DFT results

- monoclinic Pb$_8$S$_5$SeTe$_2$ (space group P2/m), neutral antisite Se on the Pb sublattice (next to 4 S and 2 Te), calculated in a cell of 32 atoms: r2SCAN average outward movement of the atoms coordinating the defect site 0.036 Å, greatest distance moved by any host atom 0.445 Å
- rhombohedral BiAg$_2$LiCl$_6$ (space group R3), neutral Ag vacancy defect (site 1 of 2), calculated in a cell of 30 atoms: PBEsol average outward movement of the atoms coordinating the defect site 0.014 Å, greatest distance moved by any host atom 0.885 Å
- trigonal Al$_2$Ga$_4$P$_5$As (space group P3m1), neutral Ga vacancy defect (site 2 of 4), calculated in a cell of 36 atoms: r2SCAN average outward movement of the atoms coordinating the defect site -0.082 Å, greatest distance moved by any host atom 0.127 Å
- hexagonal GaRuSc (space group P$\bar{6}$2m), neutral antisite Ru on the Ga sublattice (next to 3 Ru and 6 Sc), calculated in a cell of 27 atoms: r2SCAN average outward movement of the atoms coordinating the defect site -0.044 Å, greatest distance moved by any host atom 0.112 Å
- monoclinic Bi$_5$S$_7$ (space group C2/m), neutral S vacancy defect (site 3 of 4), calculated in a cell of 36 atoms: r2SCAN average outward movement of the atoms coordinating the defect site -0.267 Å, greatest distance moved by any host atom 0.979 Å
- orthorhombic In$_7$NP$_6$ (space group Imm2), neutral P vacancy defect (site 2 of 3), calculated in a cell of 28 atoms: r2SCAN average outward movement of the atoms coordinating the defect site -0.149 Å, greatest distance moved by any host atom 0.539 Å
- trigonal Zr$_2$Hf$_3$SSe$_9$ (space group P3m1), neutral Se vacancy defect (site 8 of 9), calculated in a cell of 45 atoms: r²SCAN+D3(BJ) average outward movement of the atoms coordinating the defect site 0.377 Å, greatest distance moved by any host atom 0.396 Å
- Ga4NPAs2 (space group Amm2), neutral As vacancy, 32-atom cell: r2SCAN average outward movement of the atoms coordinating the defect site -0.257 Å, greatest distance moved by any host atom 0.658 Å
- cubic HfScBa$_2$O$_6$ (space group Fm$\bar{3}$m), neutral antisite Sc on the Ba sublattice, calculated in a cell of 30 atoms: r2SCAN average outward movement of the atoms coordinating the defect site -0.035 Å, greatest distance moved by any host atom 0.533 Å
- orthorhombic MoW$_3$Ta$_4$ (space group Pmmm), neutral Ta vacancy defect (next to 8 W), calculated in a cell of 32 atoms: r2SCAN average outward movement of the atoms coordinating the defect site -0.075 Å, greatest distance moved by any host atom 0.081 Å
- tetragonal AuSc$_2$Mg (space group P4/mmm), neutral antisite Mg on the Au sublattice, calculated in a cell of 32 atoms: r2SCAN average outward movement of the atoms coordinating the defect site 0.023 Å, greatest distance moved by any host atom 0.127 Å
- monoclinic Ni$_8$ScLa$_3$ (space group Cm), neutral Ni vacancy defect (site 1 of 4), calculated in a cell of 36 atoms: r2SCAN average outward movement of the atoms coordinating the defect site 0.118 Å, greatest distance moved by any host atom 0.631 Å
- tetragonal GaZn$_2$Ru$_4$Ge (space group P4/mmm), neutral Zn vacancy defect (site 1 of 2), calculated in a cell of 32 atoms: r2SCAN average outward movement of the atoms coordinating the defect site -0.055 Å, greatest distance moved by any host atom 0.055 Å
- Hf3SnO8 (space group C2/m), neutral Hf vacancy (site 1 of 2), 36-atom cell: HSE06 average outward movement of the atoms coordinating the defect site 0.100 Å, greatest distance moved by any host atom 0.293 Å
- CrAsSe (space group Pca21), neutral Cr-on-Se antisite, 24-atom cell: PBEsol (remark: doubtful) average outward movement of the atoms coordinating the defect site -0.405 Å, greatest distance moved by any host atom 1.304 Å
- cubic Cu$_3$BaS$_3$ (space group Pm$\bar{3}$n), neutral S vacancy defect, calculated in a cell of 28 atoms: r2SCAN average outward movement of the atoms coordinating the defect site -0.640 Å, greatest distance moved by any host atom 0.647 Å
- orthorhombic Zn$_3$Sc$_2$Si (space group Fmmm), neutral Zn vacancy defect (site 1 of 2), calculated in a cell of 36 atoms: r2SCAN average outward movement of the atoms coordinating the defect site -0.081 Å, greatest distance moved by any host atom 0.204 Å
- Ba7F12Cl2 (space group P-6), neutral Cl vacancy (15-fold site), 42-atom cell: HSE06 average outward movement of the atoms coordinating the defect site -0.005 Å, greatest distance moved by any host atom 0.008 Å
- hexagonal AlTaTi$_6$C$_4$ (space group P$\bar{6}$m2), neutral Ti vacancy defect (site 3 of 3), calculated in a cell of 48 atoms: r2SCAN average outward movement of the atoms coordinating the defect site 0.089 Å, greatest distance moved by any host atom 0.099 Å
- In4Ga4Se5Te3 (space group Pm), neutral Ga-on-In antisite (site 1 of 4), 32-atom cell: r²SCAN+D3(BJ) average outward movement of the atoms coordinating the defect site -0.148 Å, greatest distance moved by any host atom 0.163 Å
- Ti6Al7 (space group R-3m), neutral Ti vacancy (16-fold site), 52-atom cell: r2SCAN average outward movement of the atoms coordinating the defect site 0.021 Å, greatest distance moved by any host atom 0.117 Å
- Hg2SiTe4 (space group I-42m), neutral Hg vacancy, 35-atom cell: r2SCAN average outward movement of the atoms coordinating the defect site -0.414 Å, greatest distance moved by any host atom 0.492 Å
- hexagonal Ag$_2$Mg$_3$Sr (space group P6/mmm), neutral Ag vacancy defect, calculated in a cell of 36 atoms: r2SCAN average outward movement of the atoms coordinating the defect site -0.015 Å, greatest distance moved by any host atom 0.050 Å
- K2Na2SSe (space group P4mm), neutral Se vacancy, 48-atom cell: HSE06 average outward movement of the atoms coordinating the defect site 0.031 Å, greatest distance moved by any host atom 0.123 Å
- rhombohedral NbBSe (space group R$\bar{3}$m), neutral B vacancy defect, calculated in a cell of 24 atoms: r²SCAN+D3(BJ) average outward movement of the atoms coordinating the defect site 0.035 Å, greatest distance moved by any host atom 0.071 Å
- tetragonal AuMoTi$_2$ (space group P4/mmm), neutral antisite Mo on the Ti sublattice, calculated in a cell of 32 atoms: r2SCAN average outward movement of the atoms coordinating the defect site 0.000 Å, greatest distance moved by any host atom 0.044 Å
- monoclinic Cd$_5$Pb$_3$S$_6$Te$_2$ (space group Cm), neutral Pb vacancy defect (next to 1 S and 3 Te), calculated in a cell of 32 atoms: HSE06 average outward movement of the atoms coordinating the defect site -0.204 Å, greatest distance moved by any host atom 1.250 Å
- tetragonal AlCu$_2$Ta (space group P4mm), neutral antisite Ta on the Al sublattice, calculated in a cell of 32 atoms: r2SCAN average outward movement of the atoms coordinating the defect site 0.022 Å, greatest distance moved by any host atom 0.071 Å
- In8P3As5 (space group R3m), neutral P vacancy (site 2 of 3), 48-atom cell: r2SCAN average outward movement of the atoms coordinating the defect site -0.172 Å, greatest distance moved by any host atom 0.478 Å
- rhombohedral PbGe$_2$Br$_6$ (space group R$\bar{3}$m), neutral Ge vacancy defect, calculated in a cell of 36 atoms: r²SCAN+rVV10 (remark: doubtful: the cells may differ in a second way, such as a distortion that only some of them made, so their differences needn't come from the stated change) average outward movement of the atoms coordinating the defect site 0.048 Å, greatest distance moved by any host atom 0.278 Å
- Hf3GeO8 (space group P2/m), neutral O vacancy (site 4 of 4), 24-atom cell: HSE06 average outward movement of the atoms coordinating the defect site -0.021 Å, greatest distance moved by any host atom 0.069 Å
- tetragonal Al$_8$V$_4$Sc (space group I4/mmm), neutral Al vacancy defect (12-fold site), calculated in a cell of 26 atoms: r2SCAN average outward movement of the atoms coordinating the defect site -0.028 Å, greatest distance moved by any host atom 0.102 Å